Relaxed structures from a DFT study of the reaction O-H* + InMe2(dmp) → O-InMe(dmp)* + CH4 (first ligand exchange; dmp = 3-dimethylaminopropyl) on hydroxylated α-Al2O3(0001), with 15.3 bridging OH per nm²

They can include metastable forms, forms that only their symmetry keeps from distorting, and reference structures, such as a clean host or a free molecule. Many lattices were held, and may come from another functional. Learned potentials proposed many of the starting structures, and made any amorphous part.

A slab (49 Al, 7 C, 39 H, 1 In, 1 N and 84 O atoms), relaxed in r2SCAN+rVV10 with the first 35 atoms held:
181
Lattice="12.5758 0 0 -6.2879 10.891 0 0 0 27.5" pbc="T T F"
Al 0.001 0 6
Al 8.085 1.556 6
Al 3.594 3.112 6
Al -0.897 4.668 6
Al 7.187 6.224 6
Al 2.696 7.78 6
Al -1.796 9.335 6
O 11.002 0.59 6.137
O 1.299 1.069 6.137
O 3.871 1.453 6.137
O 6.511 2.146 6.137
O 9.383 2.625 6.137
O -0.621 3.009 6.137
O 2.019 3.702 6.137
O 4.892 4.181 6.137
O 7.464 4.565 6.137
O -2.472 5.258 6.137
O 0.401 5.737 6.137
O 2.972 6.121 6.137
O 5.612 6.814 6.137
O -4.091 7.293 6.137
O -1.519 7.677 6.137
O 1.121 8.369 6.137
O 3.994 8.848 6.137
O 6.565 9.233 6.137
O -3.37 9.925 6.137
O -0.498 10.404 6.137
O 2.074 10.789 6.137
Al 5.391 1.038 7.002
Al 0.899 2.594 7.002
Al 8.984 4.149 7.002
Al 4.492 5.705 7.002
Al 0.001 7.261 7.002
Al -4.491 8.817 7.002
Al 3.594 10.373 7.002
Al 2.695 0.52 7.279
Al 10.78 2.075 7.279
Al 6.288 3.631 7.28
Al 1.797 5.186 7.279
Al -2.695 6.741 7.278
Al 5.391 8.299 7.279
Al 0.9 9.856 7.279
O 4.28 0.065 8.281
O 6.788 0.557 8.28
O 9.6 0.932 8.276
O -0.214 1.624 8.278
O 2.298 2.114 8.272
O 5.108 2.486 8.278
O 7.868 3.176 8.28
O 10.377 3.67 8.274
O 0.614 4.048 8.28
O 3.378 4.737 8.28
O 5.888 5.226 8.274
O 8.698 5.599 8.275
O -1.113 6.291 8.279
O 1.398 6.784 8.279
O 4.206 7.154 8.278
O 6.971 7.847 8.275
O -3.091 8.337 8.276
O -0.282 8.71 8.282
O 2.479 9.402 8.281
O 4.994 9.896 8.276
O -4.771 10.268 8.276
Al 3.594 3.108 9.149
Al 7.186 6.222 9.145
Al 2.696 7.78 9.147
Al -1.797 9.333 9.148
Al 0.006 0.004 9.152
Al 8.09 1.555 9.153
Al -0.904 4.664 9.152
Al 5.39 1.036 9.61
Al 0.892 2.597 9.611
Al 8.977 4.145 9.609
Al 4.489 5.704 9.607
Al -0.004 7.262 9.601
Al -4.492 8.821 9.603
Al 3.603 10.379 9.607
O 2.211 3.589 10.449
O 8.29 7.186 10.45
O 8.367 0.122 10.456
O 11.193 0.482 10.464
O 1.12 0.967 10.461
O 3.874 1.675 10.463
O 6.695 2.027 10.471
O 9.194 2.516 10.467
O -0.634 3.237 10.454
O 4.707 4.075 10.46
O 7.455 4.785 10.457
O -2.289 5.148 10.454
O 0.208 5.651 10.477
O 2.963 6.348 10.471
O 5.798 6.704 10.453
O -1.522 7.892 10.47
O 1.309 8.252 10.475
O 3.821 8.741 10.453
O 6.573 9.463 10.457
O -3.178 9.813 10.46
O -0.675 10.287 10.471
Al 2.704 0.517 11.389
Al 10.783 2.078 11.413
Al 6.287 3.625 11.388
Al 1.795 5.184 11.379
Al -2.726 6.725 11.37
Al 5.414 8.307 11.385
Al 0.923 9.856 11.367
Al -0.013 0.027 11.72
Al 8.066 1.572 11.723
Al 3.57 3.141 11.715
Al -0.925 4.68 11.724
Al 7.145 6.241 11.711
Al 2.74 7.804 11.713
Al -1.812 9.342 11.709
O 0.643 4.229 12.496
O 8.676 5.762 12.546
O 4.256 7.319 12.535
O 6.937 0.419 12.601
O 9.603 1.095 12.57
O -0.422 1.537 12.623
O 2.458 2 12.608
O 5.107 2.663 12.571
O 7.661 3.095 12.629
O -2.051 3.561 12.597
H 8.421 3.707 12.622
O 3.152 4.674 12.599
O 6.026 5.109 12.6
H 3.902 5.293 12.64
O -1.404 6.176 12.648
H 0.803 7.311 12.635
O 6.775 7.77 12.613
O -2.957 8.223 12.581
H 7.535 8.377 12.633
O -0.259 8.809 12.584
O 2.289 9.323 12.597
O 5.145 9.782 12.592
H 3.034 9.951 12.644
O -4.759 10.44 12.564
O -2.2 10.858 12.625
H 4.836 0.589 12.652
H 0.314 2.171 12.662
O 1.587 6.731 12.706
H -0.804 6.921 12.75
H 7.314 0.148 13.443
H 2.853 1.729 13.441
H 0.844 4.329 13.428
H 6.41 4.85 13.442
H 5.495 9.489 13.437
H 9.802 1.351 13.472
H 5.264 2.939 13.475
H -1.87 3.416 13.542
H 8.874 5.998 13.452
H 4.416 7.417 13.475
H -2.677 7.989 13.469
H -0.129 9.133 13.483
H -4.609 10.711 13.47
H -0.428 4.889 14.612
H 8.61 4.528 14.947
H 4.354 5.699 14.874
H 8.667 2.264 15.021
H 1.198 9.232 15.047
In 1.703 6.509 15.074
H 0.857 3.826 15.196
C 0.347 4.785 15.377
H -2.582 5.541 15.419
H -0.361 8.402 15.377
C 3.834 6.385 15.547
H 4.331 7.361 15.527
C 0.715 8.41 15.587
N 10.244 3.473 15.685
C 9.403 4.661 15.688
H 10.035 1.387 15.772
C 9.411 2.285 15.824
H 3.938 6 16.566
H -0.774 2.579 16.717
C -0.374 4.693 16.716
H 8.931 4.839 16.672
H 0.827 8.608 16.657
H 8.868 2.263 16.788
C -1.347 3.512 16.774
H -0.91 5.627 16.93
H 0.329 4.562 17.547
H -1.875 3.513 17.749

A slab (49 Al, 7 C, 39 H, 1 In, 1 N and 84 O atoms), relaxed in r2SCAN+rVV10 with the first 35 atoms held:
181
Lattice="12.5758 0 0 -6.2879 10.891 0 0 0 27.5" pbc="T T F"
Al 0.001 0 6
Al 8.085 1.556 6
Al 3.594 3.112 6
Al -0.897 4.668 6
Al 7.187 6.224 6
Al 2.696 7.78 6
Al -1.796 9.335 6
O 11.002 0.59 6.137
O 1.299 1.069 6.137
O 3.871 1.453 6.137
O 6.511 2.146 6.137
O 9.383 2.625 6.137
O -0.621 3.009 6.137
O 2.019 3.702 6.137
O 4.892 4.181 6.137
O 7.464 4.565 6.137
O -2.472 5.258 6.137
O 0.401 5.737 6.137
O 2.972 6.121 6.137
O 5.612 6.814 6.137
O -4.091 7.293 6.137
O -1.519 7.677 6.137
O 1.121 8.369 6.137
O 3.994 8.848 6.137
O 6.565 9.233 6.137
O -3.37 9.925 6.137
O -0.498 10.404 6.137
O 2.074 10.788 6.137
Al 5.39 1.038 7.002
Al 0.899 2.594 7.002
Al 8.984 4.149 7.002
Al 4.492 5.705 7.002
Al 0.001 7.261 7.002
Al -4.49 8.817 7.002
Al 3.594 10.373 7.002
Al 2.695 0.519 7.279
Al 10.78 2.075 7.279
Al 6.289 3.631 7.279
Al 1.798 5.187 7.28
Al -2.694 6.742 7.279
Al 5.391 8.299 7.279
Al 0.899 9.854 7.279
O 4.275 0.067 8.278
O 6.788 0.559 8.277
O 9.597 0.93 8.279
O -0.215 1.623 8.279
O 2.296 2.115 8.277
O 5.107 2.488 8.278
O 7.869 3.178 8.278
O 10.381 3.67 8.276
O 0.616 4.044 8.278
O 3.378 4.734 8.279
O 5.889 5.226 8.276
O 8.7 5.599 8.278
O -1.113 6.29 8.279
O 1.397 6.785 8.28
O 4.209 7.156 8.279
O 6.972 7.846 8.279
O -3.093 8.339 8.276
O -0.28 8.711 8.279
O 2.479 9.401 8.28
O 4.99 9.893 8.277
O -4.774 10.267 8.278
Al 8.084 1.556 9.149
Al -0.897 4.667 9.15
Al 7.188 6.222 9.15
Al -1.795 9.334 9.148
Al 3.595 3.111 9.15
Al 2.697 7.779 9.15
Al -6.287 10.89 9.151
Al 5.387 1.038 9.606
Al 0.897 2.593 9.607
Al 8.981 4.149 9.607
Al 4.491 5.705 9.607
Al -0.001 7.264 9.61
Al -4.494 8.817 9.607
Al 3.591 10.374 9.608
O 8.357 0.11 10.466
O 11.191 0.476 10.46
O 1.112 0.964 10.463
O 3.869 1.678 10.46
O 6.697 2.032 10.462
O 9.195 2.516 10.456
O -0.621 3.234 10.459
O 2.204 3.589 10.465
O 4.706 4.075 10.463
O 7.463 4.787 10.461
O -2.287 5.143 10.463
O 0.215 5.633 10.465
O 2.967 6.344 10.455
O 5.802 6.701 10.458
O 8.299 7.187 10.463
O -1.524 7.899 10.454
O 1.311 8.261 10.479
O 3.801 8.748 10.472
O 6.563 9.456 10.461
O -3.188 9.812 10.464
O -0.689 10.298 10.457
Al 2.695 0.518 11.383
Al 10.782 2.072 11.379
Al 6.292 3.627 11.385
Al 1.798 5.184 11.383
Al -2.693 6.739 11.383
Al 5.395 8.295 11.383
Al 0.887 9.854 11.387
Al 12.553 0.018 11.72
Al 8.068 1.572 11.715
Al 3.572 3.131 11.717
Al -0.92 4.684 11.718
Al 7.166 6.242 11.717
Al 2.682 7.79 11.717
Al -1.823 9.354 11.714
O 9.616 1.093 12.531
O 4.23 7.314 12.531
O -0.273 8.885 12.539
O 6.935 0.44 12.59
H 4.824 0.598 12.638
O -0.423 1.541 12.624
O 2.449 1.998 12.607
H 0.332 2.155 12.648
O 5.113 2.656 12.565
O 7.663 3.09 12.625
O -2.047 3.552 12.599
O 0.623 4.214 12.564
O 3.173 4.655 12.622
O 6.043 5.108 12.605
H 3.93 5.268 12.633
O 8.708 5.767 12.564
O -1.318 6.209 12.618
O 1.559 6.668 12.618
H -0.565 6.825 12.621
O 6.766 7.764 12.623
O -2.935 8.219 12.61
H 7.521 8.379 12.646
O 5.138 9.777 12.608
O -4.767 10.433 12.563
O -2.22 10.876 12.622
H 8.42 3.702 12.651
O 2.288 9.303 12.695
H 3.042 9.927 12.663
H 2.857 1.706 13.427
H -1.669 3.256 13.432
H 6.44 4.829 13.435
H 1.967 6.368 13.436
H -2.528 7.937 13.436
H 5.525 9.473 13.434
H 7.26 0.19 13.459
H 9.788 1.286 13.454
H 5.278 2.93 13.468
H 0.784 4.481 13.47
H 8.873 6.04 13.467
H 4.404 7.492 13.457
H -0.132 9.061 13.471
H -4.6 10.694 13.469
H -0.082 7.465 14.77
H 8.428 0.955 14.85
H 3.517 6.636 15.031
H 10.039 0.326 15.2
H 4.703 7.911 15.376
H -0.721 8.983 15.45
In 2.122 9.063 15.402
C 8.991 0.308 15.529
C 0.086 8.245 15.517
C 3.698 7.544 15.615
H 0.009 7.774 16.502
H 3.721 7.231 16.662
C 8.88 0.864 16.949
H 7.862 1.224 17.135
H 9.528 1.739 17.09
H 0.271 10.53 17.658
H 3.997 10.396 17.838
N 2.109 9.549 17.989
C 2.971 10.74 18.017
C 0.743 9.877 18.392
H 0.154 8.961 18.454
H 3.675 8.3 18.608
H 2.052 7.605 18.781
C 2.641 8.52 18.877
H 9.235 0.306 19.023
H 0.726 10.374 19.377
H 2.617 8.844 19.931

A slab (49 Al, 21 H and 84 O atoms), relaxed in r2SCAN+rVV10 with the first 35 atoms held:
154
Lattice="12.5758 0 0 -6.2879 10.891 0 0 0 27.5" pbc="T T F"
Al 0.001 0 6
Al 8.085 1.556 6
Al 3.594 3.112 6
Al -0.897 4.668 6
Al 7.187 6.224 6
Al 2.696 7.78 6
Al -1.796 9.335 6
O 11.002 0.59 6.137
O 1.299 1.069 6.137
O 3.871 1.453 6.137
O 6.511 2.146 6.137
O 9.383 2.625 6.137
O -0.621 3.009 6.137
O 2.019 3.702 6.137
O 4.892 4.181 6.137
O 7.464 4.565 6.137
O -2.472 5.258 6.137
O 0.401 5.737 6.137
O 2.972 6.121 6.137
O 5.612 6.814 6.137
O -4.091 7.293 6.137
O -1.519 7.677 6.137
O 1.121 8.369 6.137
O 3.994 8.848 6.137
O 6.565 9.233 6.137
O -3.37 9.925 6.137
O -0.498 10.404 6.137
O 2.074 10.788 6.137
Al 5.39 1.038 7.002
Al 0.899 2.594 7.002
Al 8.984 4.149 7.002
Al 4.492 5.705 7.002
Al 0.001 7.261 7.002
Al -4.49 8.817 7.002
Al 3.594 10.373 7.002
Al 2.695 0.521 7.279
Al 10.781 2.075 7.279
Al 6.288 3.631 7.279
Al 1.797 5.187 7.281
Al -2.695 6.741 7.278
Al 5.39 8.298 7.279
Al 0.9 9.854 7.279
O 4.278 0.065 8.282
O 6.787 0.556 8.279
O 9.6 0.932 8.276
O -0.215 1.626 8.28
O 2.297 2.116 8.276
O 5.107 2.485 8.277
O 7.868 3.176 8.279
O 10.38 3.67 8.278
O 0.614 4.047 8.28
O 3.377 4.734 8.278
O 5.888 5.226 8.274
O 8.698 5.598 8.276
O -1.115 6.291 8.281
O 1.396 6.783 8.278
O 4.208 7.156 8.276
O 6.971 7.847 8.277
O -3.093 8.336 8.278
O -0.285 8.711 8.279
O 2.481 9.401 8.279
O 4.994 9.897 8.277
O -4.771 10.268 8.277
Al 8.088 1.554 9.148
Al 7.184 6.221 9.147
Al -1.797 9.332 9.146
Al 0.006 0.004 9.151
Al 3.594 3.111 9.152
Al -0.899 4.667 9.154
Al 2.697 7.777 9.151
Al 5.386 1.036 9.608
Al 0.899 2.601 9.613
Al 8.975 4.147 9.607
Al 4.487 5.704 9.608
Al -0.001 7.26 9.604
Al -4.495 8.82 9.604
Al 3.601 10.373 9.605
O 8.368 0.123 10.454
O 11.19 0.483 10.465
O 1.115 0.966 10.462
O 3.869 1.674 10.46
O 6.695 2.025 10.466
O 9.194 2.519 10.464
O -0.619 3.24 10.469
O 2.199 3.596 10.468
O 4.707 4.071 10.455
O 7.454 4.785 10.456
O -2.292 5.143 10.462
O 0.202 5.643 10.475
O 2.973 6.346 10.459
O 5.797 6.702 10.458
O 8.288 7.184 10.453
O -1.522 7.892 10.473
O 1.307 8.261 10.458
O 3.818 8.743 10.458
O 6.57 9.463 10.459
O -3.181 9.813 10.46
O -0.678 10.289 10.472
Al 2.701 0.518 11.388
Al 10.781 2.078 11.387
Al 6.284 3.623 11.382
Al 1.793 5.204 11.417
Al -2.73 6.726 11.371
Al 5.407 8.306 11.386
Al 0.923 9.849 11.359
Al -0.017 0.029 11.72
Al 8.06 1.571 11.716
Al 3.567 3.142 11.716
Al -0.919 4.695 11.724
Al 7.141 6.237 11.716
Al 2.723 7.787 11.719
Al -1.817 9.344 11.707
O 4.257 7.32 12.544
O 6.944 0.412 12.604
H 4.825 0.599 12.647
O 9.602 1.099 12.564
O -0.422 1.548 12.626
O 2.449 1.996 12.599
O 5.108 2.647 12.561
O 7.654 3.087 12.624
O -2.045 3.556 12.606
H 8.408 3.704 12.644
O 0.611 4.259 12.6
O 3.163 4.654 12.608
O 6.03 5.099 12.605
O 8.676 5.753 12.55
O -1.405 6.19 12.649
O 1.617 6.684 12.634
O 6.775 7.77 12.617
O -2.967 8.226 12.579
H 7.54 8.372 12.627
O -0.272 8.817 12.597
O 2.28 9.316 12.603
O 5.146 9.786 12.6
H 3.031 9.936 12.638
O -4.764 10.441 12.565
O -2.205 10.859 12.627
H 0.328 2.168 12.662
H 3.893 5.291 12.676
H -0.801 6.938 12.722
H 0.821 7.223 12.712
H 7.376 0.132 13.417
H 2.829 1.741 13.443
H -1.636 3.275 13.43
H 6.438 4.816 13.428
H 5.526 9.491 13.432
H 9.771 1.363 13.469
H 5.268 2.926 13.463
H 0.82 4.647 13.454
H 8.88 5.973 13.459
H 4.38 7.501 13.475
H -2.675 7.977 13.458
H -0.148 9.214 13.464
H -4.606 10.714 13.469

A slab (49 Al, 6 C, 35 H, 1 In, 1 N and 84 O atoms), relaxed in r2SCAN+rVV10 with the first 35 atoms held:
176
Lattice="12.5758 0 0 -6.2879 10.891 0 0 0 27.5" pbc="T T F"
Al 0.001 0 6
Al 8.085 1.556 6
Al 3.594 3.112 6
Al -0.897 4.668 6
Al 7.187 6.224 6
Al 2.696 7.78 6
Al -1.796 9.335 6
O 11.002 0.59 6.137
O 1.299 1.069 6.137
O 3.871 1.453 6.137
O 6.511 2.146 6.137
O 9.383 2.625 6.137
O -0.621 3.009 6.137
O 2.019 3.702 6.137
O 4.892 4.181 6.137
O 7.464 4.565 6.137
O -2.472 5.258 6.137
O 0.401 5.737 6.137
O 2.972 6.121 6.137
O 5.612 6.814 6.137
O -4.091 7.293 6.137
O -1.519 7.677 6.137
O 1.121 8.369 6.137
O 3.994 8.848 6.137
O 6.565 9.233 6.137
O -3.37 9.925 6.137
O -0.498 10.404 6.137
O 2.074 10.789 6.137
Al 5.391 1.038 7.002
Al 0.899 2.594 7.002
Al 8.984 4.149 7.002
Al 4.492 5.705 7.002
Al 0.001 7.261 7.002
Al -4.491 8.817 7.002
Al 3.594 10.373 7.002
Al 2.695 0.519 7.279
Al 10.779 2.073 7.281
Al 6.289 3.628 7.277
Al 1.798 5.188 7.279
Al -2.693 6.743 7.278
Al 5.39 8.299 7.278
Al 0.901 9.856 7.279
O 4.274 0.064 8.278
O 6.785 0.558 8.274
O 9.598 0.936 8.281
O -0.214 1.623 8.281
O 2.293 2.113 8.278
O 5.104 2.487 8.274
O 7.868 3.18 8.277
O 10.383 3.672 8.277
O 0.614 4.042 8.28
O 3.376 4.735 8.277
O 5.889 5.225 8.276
O 8.701 5.599 8.279
O -1.112 6.29 8.278
O 1.401 6.785 8.276
O 4.212 7.155 8.274
O 6.975 7.844 8.281
O -3.093 8.336 8.279
O -0.281 8.711 8.277
O 2.481 9.403 8.275
O 4.993 9.896 8.276
O -4.772 10.268 8.28
Al 3.592 3.108 9.146
Al -0.897 4.666 9.146
Al 7.186 6.22 9.146
Al 2.703 7.785 9.149
Al -1.792 9.334 9.148
Al -6.288 10.889 9.149
Al 8.079 1.556 9.163
Al 5.387 1.035 9.607
Al 0.89 2.592 9.613
Al 8.979 4.151 9.601
Al 4.491 5.707 9.601
Al 0.009 7.265 9.602
Al -4.491 8.813 9.608
Al 3.593 10.384 9.615
O 8.356 0.123 10.45
O 4.695 4.071 10.45
O 11.198 0.49 10.468
O 1.108 0.967 10.48
O 3.862 1.672 10.455
O 6.692 2.024 10.459
O 9.183 2.54 10.463
O -0.619 3.22 10.486
O 2.201 3.591 10.464
O 7.46 4.784 10.466
O -2.282 5.145 10.463
O 0.228 5.632 10.452
O 2.981 6.354 10.455
O 5.803 6.702 10.456
O 8.308 7.175 10.473
O -1.514 7.898 10.456
O 1.31 8.261 10.464
O 3.813 8.745 10.454
O 6.57 9.454 10.456
O -3.185 9.804 10.468
O -0.69 10.295 10.462
Al 2.699 0.511 11.381
Al 10.726 2.069 11.422
Al 6.258 3.604 11.362
Al 1.825 5.202 11.374
Al -2.671 6.733 11.365
Al 5.399 8.294 11.386
Al 0.899 9.864 11.38
Al 12.559 0.017 11.711
Al 3.552 3.128 11.716
Al -0.862 4.677 11.702
Al 7.164 6.229 11.706
Al 2.684 7.825 11.718
Al -1.818 9.347 11.717
Al 8.101 1.572 11.756
O 5.083 2.64 12.55
O 6.931 0.447 12.605
H 4.829 0.583 12.643
O 9.608 1.173 12.599
O 2.445 1.984 12.609
O 7.574 3.091 12.623
O 0.672 4.231 12.563
O 3.187 4.662 12.615
O 6.012 5.114 12.574
H 3.961 5.254 12.627
O 8.713 5.705 12.6
O -1.303 6.2 12.607
O 1.57 6.68 12.609
H -0.564 6.834 12.638
O 4.219 7.337 12.566
O 6.777 7.743 12.623
O -2.933 8.189 12.608
O -0.276 8.874 12.563
O 2.276 9.349 12.611
O 5.145 9.776 12.564
H 2.998 10.009 12.626
O -4.766 10.425 12.56
O -2.221 10.866 12.626
O -0.434 1.521 12.702
H 0.304 2.16 12.73
O -1.928 3.573 12.66
H 8.184 3.835 12.68
H 7.514 8.378 12.652
H 9.839 4.072 12.82
H 7.336 0.167 13.432
H 2.889 1.679 13.407
H 0.764 4.623 13.433
H 2.005 6.392 13.417
H -2.503 7.911 13.423
H 5.303 2.859 13.455
H 6.309 4.859 13.451
H 8.814 6.105 13.469
H 4.392 7.602 13.471
H -0.101 9.142 13.465
H 5.418 9.552 13.457
H -4.599 10.673 13.47
In 10.45 1.512 14.501
H 1.217 2.959 14.503
H 8.769 3.65 14.774
H -0.703 4.356 14.829
H 3.867 9.694 14.969
H 5.546 10.128 15.396
H 1.403 1.506 15.494
C 1.084 2.554 15.505
C 9.366 3.142 15.534
C 4.497 10.447 15.452
N -0.315 2.624 15.91
C -0.809 4.011 15.863
H -2.571 5.162 16.096
H 8.647 2.699 16.231
H 1.736 3.105 16.204
C -2.279 4.118 16.268
H -0.186 4.653 16.512
H 4.23 10.484 16.511
C -0.462 2.054 17.249
H -0.016 1.058 17.265
H 10.221 3.976 17.352
H 11.059 1.958 17.51
H 0.037 2.68 18.006

A slab (49 Al, 6 C, 35 H, 1 In, 1 N and 84 O atoms), relaxed in r2SCAN+rVV10 with the first 35 atoms held:
176
Lattice="12.5758 0 0 -6.2879 10.891 0 0 0 27.5" pbc="T T F"
Al 0.001 0 6
Al 8.085 1.556 6
Al 3.594 3.112 6
Al -0.897 4.668 6
Al 7.187 6.224 6
Al 2.696 7.78 6
Al -1.796 9.335 6
O 11.002 0.59 6.137
O 1.299 1.069 6.137
O 3.871 1.453 6.137
O 6.511 2.146 6.137
O 9.383 2.625 6.137
O -0.621 3.009 6.137
O 2.019 3.702 6.137
O 4.892 4.181 6.137
O 7.464 4.565 6.137
O -2.472 5.258 6.137
O 0.401 5.737 6.137
O 2.972 6.121 6.137
O 5.612 6.814 6.137
O -4.091 7.293 6.137
O -1.519 7.677 6.137
O 1.121 8.369 6.137
O 3.994 8.848 6.137
O 6.565 9.233 6.137
O -3.37 9.925 6.137
O -0.498 10.404 6.137
O 2.074 10.789 6.137
Al 5.391 1.038 7.002
Al 0.899 2.594 7.002
Al 8.984 4.149 7.002
Al 4.492 5.705 7.002
Al 0.001 7.261 7.002
Al -4.491 8.817 7.002
Al 3.594 10.373 7.002
Al 2.695 0.519 7.278
Al 10.781 2.074 7.278
Al 6.289 3.631 7.277
Al 1.798 5.189 7.281
Al -2.694 6.742 7.278
Al 5.389 8.298 7.28
Al 0.901 9.853 7.279
O 4.276 0.067 8.276
O 6.788 0.56 8.274
O 9.6 0.931 8.276
O -0.214 1.622 8.276
O 2.297 2.117 8.281
O 5.107 2.488 8.279
O 7.869 3.178 8.278
O 10.379 3.672 8.273
O 0.62 4.044 8.279
O 3.378 4.734 8.28
O 5.889 5.223 8.275
O 8.7 5.599 8.277
O -1.114 6.289 8.277
O 1.399 6.783 8.282
O 4.207 7.152 8.282
O 6.972 7.846 8.278
O -3.093 8.338 8.275
O -0.281 8.71 8.276
O 2.477 9.4 8.281
O 4.992 9.893 8.275
O -4.773 10.268 8.277
Al 0.001 0 9.147
Al 8.089 1.554 9.146
Al 3.594 3.114 9.148
Al -0.896 4.665 9.145
Al 7.186 6.221 9.147
Al -1.792 9.333 9.142
Al 2.697 7.78 9.173
Al 5.39 1.037 9.601
Al 0.901 2.6 9.613
Al 8.981 4.15 9.604
Al 4.486 5.707 9.607
Al 0 7.257 9.608
Al -4.494 8.815 9.605
Al 3.59 10.365 9.607
O -0.634 3.227 10.442
O 8.361 0.121 10.459
O 11.187 0.474 10.46
O 1.113 0.967 10.465
O 3.868 1.671 10.458
O 6.698 2.031 10.461
O 9.195 2.519 10.459
O 2.213 3.596 10.483
O 4.707 4.074 10.469
O 7.465 4.789 10.459
O -2.289 5.145 10.464
O 0.208 5.628 10.462
O 2.966 6.331 10.471
O 5.805 6.699 10.453
O 8.303 7.187 10.462
O -1.52 7.9 10.456
O 1.299 8.246 10.48
O 3.795 8.74 10.459
O 6.564 9.458 10.456
O -3.186 9.811 10.461
O -0.683 10.301 10.452
Al 2.693 0.509 11.379
Al 10.78 2.068 11.374
Al 6.299 3.626 11.374
Al 1.781 5.212 11.419
Al -2.685 6.738 11.384
Al 5.38 8.301 11.366
Al 0.906 9.848 11.375
Al 12.553 0.017 11.717
Al 8.066 1.575 11.713
Al 3.58 3.102 11.707
Al -0.923 4.677 11.704
Al 7.169 6.25 11.712
Al -1.818 9.351 11.699
Al 2.635 7.747 11.778
O 5.13 2.637 12.549
O 0.622 4.168 12.515
O 4.244 7.328 12.517
O 6.952 0.439 12.615
H 4.827 0.598 12.627
O 9.606 1.099 12.559
O -0.424 1.54 12.618
O 2.465 1.99 12.624
H 0.324 2.164 12.627
O 7.665 3.099 12.62
O -2.043 3.548 12.601
H 8.422 3.711 12.642
O 6.041 5.11 12.6
H 4.047 5.207 12.564
O 8.709 5.769 12.564
O -1.302 6.199 12.627
O 6.762 7.767 12.619
O -2.93 8.216 12.606
H 7.515 8.384 12.647
O -0.281 8.903 12.562
O 2.283 9.32 12.627
O 5.138 9.781 12.6
H 3.06 9.908 12.618
O -4.767 10.433 12.562
O -2.214 10.871 12.618
O 3.258 4.632 12.662
O 1.614 6.598 12.71
H -0.514 6.775 12.653
H 7.402 0.148 13.415
H 2.897 1.67 13.422
H -1.639 3.258 13.425
H 6.439 4.817 13.425
H 4.461 7.477 13.436
H -2.504 7.924 13.417
H -0.198 9.318 13.42
H 5.521 9.474 13.426
H 9.781 1.371 13.461
H 5.311 2.872 13.459
H 0.7 4.316 13.462
H 8.866 6.046 13.468
H -4.612 10.704 13.468
In 2.367 5.803 14.517
H 1.426 8.913 14.706
H 5.061 6.578 14.882
H 1.441 3.198 14.966
H -0.119 8.102 14.982
H 3.65 8.7 15.169
C 1.221 4.161 15.434
H 0.136 4.313 15.425
C 4.16 6.605 15.505
C 0.753 8.533 15.48
C 3.838 8.012 16.007
H 0.425 9.356 16.139
N 1.412 7.476 16.241
H 4.37 5.956 16.366
H 1.527 4.104 16.483
H 4.666 8.45 16.582
H -0.401 6.515 16.671
C 2.618 7.98 16.921
C 0.47 6.906 17.201
H 2.413 8.972 17.357
H 0.941 6.086 17.744
H 2.833 7.298 17.752
H 0.129 7.663 17.928
